| crystal | symmetry | method | ΔHf [eV per atom] |
|---|---|---|---|
| Ni₄Ta₂O₉ | P3̄c1, #165 | r²SCAN+U | -2.15 |
| Ce₂NiRu₃Si₄ | P4̄m2, #115 | r2SCAN meta-GGA | -0.88 |
| BaAu₂GeS₄ | I222, #23 | r²SCAN+rVV10 | -0.86 |
| HfNi5 | F-43m | OFR2 | -0.34 |
| Ca₂NiSi | Pnma, #62 | r2SCAN meta-GGA | -0.42 |
| Sc₈RuAg₂ | C2/m, #12 | r2SCAN meta-GGA | -0.17 |
| Ga₄GeS₄ | Pa3̄, #205 | r²SCAN+rVV10 | -0.69 |
| La₂Co₂AlC | Immm, #71 | r2SCAN meta-GGA | -0.31 |
| YPtGa₅ | P4/mmm, #123 | r2SCAN meta-GGA | -0.60 |
| Sc2GeI2 | R-3m | r²SCAN+rVV10 | -1.26 |
| ThPt₂ | I4/mmm, #139 | r2SCAN meta-GGA | -1.33 |
| Ca₄MnO₅ | I4/m, #87 | r²SCAN+U | -3.01 |